Calculated properties

| Crystal | Case | Theory | Remark | Result |
|---|---|---|---|---|
| amorphous In-Ga-Zn oxide (In:Ga:Zn = 3:2:1) | O atom (bonded to 2 In and 1 Ga; 2.88 Å from the defect) at an O vacancy holding one H (charge -1; as H on metal; the missing O was bonded to 1 In, 1 Ga and 1 Zn; nearest metals Zn at 1.9 Å, Ga at 1.9 Å, In at 2.2 Å, Ga at 3.2 Å and In at 3.7 Å) | HSE06 on r2SCAN geometries | such values missed their lab check; a learned potential made the glass; metals trap two of the electrons, and in HSE06 such forms are almost never as stable as charge +1 | ¹⁷O quadrupolar coupling constant C_Q 5.74 MHz |
| amorphous ternary oxide containing indium and gallium in a mole ratio of 3 to 1 | O atom (bonded to 2 In and 1 Ga; 2.37 Å from the defect) at interstitial H (charge -1; as H on metal; nearest metals Ga at 1.7 Å, In at 2.0 Å, Ga at 2.6 Å, In at 3.6 Å and Ga at 3.7 Å) | r2SCAN meta-GGA | such values missed their lab check; a learned potential made the glass; usually not the lowest form at this charge | ¹⁷O quadrupolar coupling constant C_Q 5.84 MHz; asymmetry parameter η of the electric field gradient tensor 0.42 |
| amorphous In-Ga-Zn oxide (In:Ga:Zn = 3:1:1) | O atom (of a hydroxyl; neighbours Ga at 1.90 Å (which has 4 O), In at 2.25 Å (6 O); H at 0.979 Å; 0.98 Å from the defect) at interstitial H (charge -1; as a hydroxyl; nearest metals Ga at 2.5 Å, In at 2.6 Å, In at 2.6 Å, Ga at 2.6 Å and In at 3.1 Å) | r2SCAN meta-GGA | such values missed their lab check; a learned potential made the glass; metals trap two of the electrons, and in HSE06 such forms are almost never as stable as charge +1 | ¹⁷O quadrupolar coupling constant C_Q -6.01 MHz; asymmetry parameter η of the electric field gradient tensor 0.49 |
| amorphous In-Ga-Zn-O (In:Ga:Zn = 2:1:2) | O atom (bonded to 2 In and 1 Ga; 2.88 Å from the defect) at interstitial H (charge +1; as a hydroxyl; nearest metals Zn at 2.5 Å, Zn at 2.5 Å, Ga at 2.5 Å, In at 2.7 Å and In at 3.2 Å) | LAK on r2SCAN geometries | such values missed their lab check; a learned potential made the glass | ¹⁷O quadrupolar coupling constant C_Q 3.94 MHz |
| amorphous ternary oxide containing indium and gallium in a mole ratio of 2 to 1 | O atom (bonded to 4 In; 3.46 Å from the defect) at an O vacancy with one H 4.1 Å away (charge -1; as H on metal; the missing O was bonded to 1 In and 2 Ga; the metals nearest to the vacant site are In at 1.6 Å, In at 1.6 Å, In at 2.9 Å, In at 3.2 Å and Ga at 3.5 Å) | HSE06 on r2SCAN geometries | such values missed their lab check; a learned potential made the glass; metals trap two of the electrons, and in HSE06 such forms are almost never as stable as charge +1; the sign means little, as η is near 1 | ¹⁷O quadrupolar coupling constant C_Q -2.70 MHz |
| amorphous ternary oxide containing indium and gallium in a mole ratio of 1 to 1 | O atom (bonded to 2 In and 1 Ga at 1.83 to 2.14 Å), defect-free quenched configuration #7 | r2SCAN meta-GGA | such values missed their lab check; a learned potential made the glass | ¹⁷O quadrupolar coupling constant C_Q 4.25 MHz; asymmetry parameter η of the electric field gradient tensor 0.59 |
| amorphous ternary oxide containing indium and gallium in a mole ratio of 1 to 2 | O atom (bonded to 2 In and 2 Ga at 1.85 to 2.46 Å), defect-free quenched configuration #7 | r2SCAN meta-GGA | such values missed their lab check; a learned potential made the glass | ¹⁷O quadrupolar coupling constant C_Q -3.33 MHz; asymmetry parameter η of the electric field gradient tensor 0.70 |
| amorphous Ga-Zn oxide (Ga:Zn = 5:1) | O atom (bonded to 3 Ga at 1.88 to 1.94 Å), defect-free, quenched sample 3 | HSE06 on r2SCAN geometries | such values missed their lab check; a learned potential made the glass | ¹⁷O quadrupolar coupling constant C_Q 5.70 MHz |